m-ZrO₂(1̄11) hydroxylated with 4.5 bridging OH nm⁻², reaction O-H* + Ru(C6H6)(chd) → O-Ru(C6H6)(chd·H)* (Ru(C6H6)(chd) = (benzene)(1,3-cyclohexadiene)ruthenium), 1.33 nm² periodic slab, gas held at 10 Pa by transition-state theory on r2SCAN+rVV10 (remark: this method missed its lab check on sticking probabilities; a lower path may exist; the product can fall back, so it assumes a further step that takes 1 s; the saddle may be that of another motion; with estimated vibrations) => log10 of the site-normalised net rate (s⁻¹) at 150 °C, parallel reactions not considered -15.1, log10 of the site-normalised net rate (s⁻¹) at 250 °C, parallel reactions not considered -15.1, log10 of the site-normalised net rate (s⁻¹) at 350 °C, parallel reactions not considered -15.1, log10 of the site-normalised net rate (s⁻¹) at 450 °C, parallel reactions not considered -15.2
bare Cu(111), reaction HfCp(NMe2)3 → Hf(C5H5)(NMe2)2* + NMe2* (HfCp(NMe2)3 = (cyclopentadienyl)tris(dimethylamido)hafnium) at a full inhibitor layer of thiophene (bound by thiophene → C4H3S* + ½ H2; 4.7 per nm²), 1.48 nm² cell, gas at 10 Pa by transition-state theory on r2SCAN+rVV10 (remark: not checked against measurements; from a constrained structure, not a true saddle; the final products' energy is unknown; the inhibitors move aside, over an unknown barrier; with estimated vibrations) => log10 of the site-normalised net rate (s⁻¹) at 150 °C, parallel reactions not considered -42.8, log10 of the site-normalised net rate (s⁻¹) at 250 °C, parallel reactions not considered -35.6, log10 of the site-normalised net rate (s⁻¹) at 350 °C, parallel reactions not considered -30.8
GaN(0001) with 0.75 ML OH + 0.25 ML H₂O on the surface Ga atoms, reaction O-H* + MoF6 → O-MoF5* + HF, A = 1.05 nm² per cell by ωB97M-V//r2SCAN+rVV10 (remark: r2SCAN+rVV10 missed its lab check on barriers; a higher saddle may lie on the way; includes a surface proton's move; the polar slab has an unscreened field; the slab has a lower form) => surface reaction barrier starting from the adsorbed state 0.59 eV
bare TiN(100), reaction [C4H10Si]H* + Ru(EtCp)2 → [C4H10Si]Ru(EtCp)* + EtCpH (Ru(EtCp)2 = bis(ethylcyclopentadienyl)ruthenium) at a full inhibitor layer of butylsilane (bound by SiH3(nBu) → SiC4H11* + ½ H2; 5.6 per nm²), less one molecule per cell,, 1.78 nm² cell, gas at 10 Pa by transition-state theory on optB88-vdW//r2SCAN+rVV10 (remark: not checked against measurements; from a constrained structure, not a true saddle; other bonds change too; the final products' energy is unknown; with estimated vibrations) => log10 of the site-normalised net rate (s⁻¹) at 150 °C, parallel reactions not considered -58.7, log10 of the site-normalised net rate (s⁻¹) at 250 °C, parallel reactions not considered -47.7, log10 of the site-normalised net rate (s⁻¹) at 350 °C, parallel reactions not considered -40.1
clean (0001) surface of ruthenium, reaction Ru(tmm)(CO)3 → C7H5O3Ru* + H* (by C-H scission; Ru(tmm)(CO)3 = tricarbonyl(trimethylenemethane)ruthenium) at a full inhibitor layer of butylsilane (bound by SiH3(nBu) → SiC4H10* + H2; 6.3 per nm²), 1.57 nm² periodic slab, gas held at 10 Pa by transition-state theory on rev-vdW-DF2//r2SCAN+rVV10 (remark: not checked against measurements; a surface atom is drawn up, over an unknown barrier; from a constrained structure, not a true saddle; the final products' energy is unknown; the reference layer relaxed to a lower form; with estimated vibrations) => log10 of the site-normalised net rate (s⁻¹) at 150 °C, parallel reactions not considered -97.9, log10 of the site-normalised net rate (s⁻¹) at 250 °C, parallel reactions not considered -79.5, log10 of the site-normalised net rate (s⁻¹) at 350 °C, parallel reactions not considered -66.9
amorphous Al2O3 with 7.2 OH per nm², carrying the product of O-H* + MoCp2H2 → O-MoH2(C5H5)* + CpH, reaction MoH2(C5H5)* + H2 → MoH3* + CpH, 1.11 nm² periodic slab, gas held at 10 Pa by transition-state theory on HSE06-D3(BJ)//r2SCAN+rVV10 (remark: not checked against measurements; one patch of a glass that a learned potential made; the slab has a lower form) => E_a,des of the gaseous product at 250 °C (Arrhenius) 2.32 eV, log10[k_des(product) (s⁻¹)] at 250 °C -3.7
bare Co(0001), reaction MoCl5 → MoCl4* + Cl* at a full inhibitor layer of trimethoxy(propyl)silane (bound by Si(nPr)(OMe)3 → SiC6H15O3* + ½ H2; 1.4 per nm²), less one molecule per cell,, 1.47 nm² cell, gas at 10 Pa by transition-state theory on r2SCAN+rVV10 (remark: not checked against measurements; an unconfirmed saddle; with estimated vibrations) => log10 of the attempt frequency for reaction from the adsorbed state in s⁻¹ at 400 °C 13.2, log10 of the forward rate constant from the adsorbed state (s⁻¹) at 400 °C 12.5
clean (110) surface of tungsten, MoF6 adsorbed on a full inhibitor layer of butanethiol (bound by BuSH → C4H9S* + ½ H2; 6.1 per nm²), less one molecule per cell,, 1.48 nm² periodic slab, gas held at 10 Pa by transition-state theory on r2SCAN+rVV10 (remark: not checked against measurements; the inhibitors move aside, over an unknown barrier; the reference layer relaxed to a lower form; with estimated vibrations) => common logarithm of the fraction of sites occupied by the intact molecule at equilibrium at 400 °C, disregarding reactions 0.0
hydroxyl-covered (1̄11) face of monoclinic-phase HfO₂ with 2.3 singly coordinated and 2.3 bridging OH species per nm², reaction O-H* + Hf(NMe2)4 → O-Hf(NMe2)3* + HNMe2 (Hf(NMe2)4 = tetrakis(dimethylamido)hafnium) at a full inhibitor layer of (dimethylamino)trimethylsilane (bound by SiMe3(NMe2) + H* → SiC3H9* + C2H7N; 3.1 per nm²), less one molecule per cell,, A = 1.31 nm² per cell by rev-vdW-DF2//r2SCAN+rVV10 (remark: not checked against measurements; a surface atom is drawn up, over an unknown barrier; other bonds change too; the reference layer relaxed to a lower form) => reaction energy to the fully separated products, referenced to the separated reactants -0.87 eV
(101) face of α-cristobalite (SiO₂) bearing 4.9 silicon–hydrogen bonds per square nanometer, (1-ethyl-1,4-cyclohexadiene)(ethylbenzene)ruthenium adsorbed, A = 1.63 nm² per cell by rev-vdW-DF2//r2SCAN+rVV10 (remark: not checked against measurements) => adsorption energy of the intact molecule, negative when bound -0.60 eV
Si(100) (2×1) reconstructed surface with every dimer atom capped by one Cl, reaction Cl* + Si3H8 → H* + SiH(SiH3)2Cl, A = 1.18 nm² per cell by r2SCAN+rVV10 (remark: this method missed its lab check on barriers) => surface reaction barrier starting from the adsorbed state 1.64 eV, apparent barrier (transition state vs. separated reactants) 1.33 eV
La₂O₃(0001) (hexagonal, hydroxylated, 10.0 OH/nm²), reaction [C6H6N]* + Ru(EtCp)2 → EtCp* + [C6H6N]Ru(EtCp) (Ru(EtCp)2 = bis(ethylcyclopentadienyl)ruthenium) at a full inhibitor layer of aniline (bound by aniline + OH* → C6H6N* + H2O; 3.3 per nm²), 1.20 nm² periodic slab, gas held at 10 Pa by transition-state theory on optB88-vdW//r2SCAN+rVV10 (remark: not checked against measurements; from a constrained structure, not a true saddle; the slab has a lower form; the surface has many forms, and lower ones may exist; with estimated vibrations) => Arrhenius activation energy of the reaction from the adsorbed state at 250 °C 5.45 eV, log10 of the forward rate constant from the adsorbed state (s⁻¹) at 250 °C -39.7, log10 of the reaction probability per surface collision at 250 °C -49.4
bare Pt(111), reaction Ru(chd)(CO)3 → Ru(chd)(CO)2* + CO* (Ru(chd)(CO)3 = tricarbonyl(1,3-cyclohexadiene)ruthenium), 1.07 nm² cell by r2SCAN+rVV10 (remark: this method missed its lab check on barriers; a higher saddle may lie on the way; an unconfirmed saddle; its electronic state is in doubt; the adsorbed molecule has a nearly broken bond) => surface reaction barrier starting from the adsorbed state 0.07 eV
disordered RuO2 layer on Ru(0001), with 3.8 OH per nm² (a model of ruthenium's native oxide), reaction RuCpEt(CO)2 → C9H9O2Ru* + H* (by C-H scission; RuCpEt(CO)2 = dicarbonyl(cyclopentadienyl)(ethyl)ruthenium), 1.57 nm² cell by RPBE//r2SCAN+rVV10 (remark: r2SCAN+rVV10 missed its lab check on barriers; its electronic state is in doubt; one patch of a glass that a learned potential made) => surface reaction barrier starting from the adsorbed state 0.51 eV, apparent barrier (transition state vs. separated reactants) 1.00 eV
bare cubic TaN(100), distorted, reaction Hf(NMe2)4 → C8H23HfN4* + H* (by C-H scission, on the surface's metal atoms; Hf(NMe2)4 = tetrakis(dimethylamido)hafnium) at a full inhibitor layer of bis(dimethylamino)dimethylsilane (bound by SiMe2(NMe2)2 → SiC4H12N* + C2H6N*; 1.3 per nm²), A = 1.54 nm² per cell by optB88-vdW//r2SCAN+rVV10 (remark: not checked against measurements; its electronic state is in doubt; the ideal slab's distortion is peculiar to this cell) => apparent barrier (transition state vs. separated reactants) 0.31 eV, surface reaction barrier starting from the adsorbed state 1.35 eV, shift of the transition-state energy by the inhibitor, inhibited less uninhibited surface, each at its best site 3.27 eV
hydroxylated rutile SnO₂ (110) slab with 4.7 terminal OH/nm² and 4.7 bridging OH/nm², reaction O-H* + MoO2Cl2 → O-MoO2Cl* + HCl at a full inhibitor layer of (dimethylamino)trimethylsilane (bound by SiMe3(NMe2) + H* → SiC3H9* + C2H7N; 2.3 per nm²), less one molecule per cell,, 1.29 nm² periodic slab, gas held at 10 Pa by transition-state theory on r2SCAN+rVV10 (remark: not checked against measurements; sensitive to the slab's thickness; with estimated vibrations) => log10 of the site-normalised net rate (s⁻¹) at 250 °C, parallel reactions not considered 2.8, log10 of the site-normalised net rate (s⁻¹) at 400 °C, parallel reactions not considered 2.1, log10 of the site-normalised net rate (s⁻¹) at 550 °C, parallel reactions not considered 1.7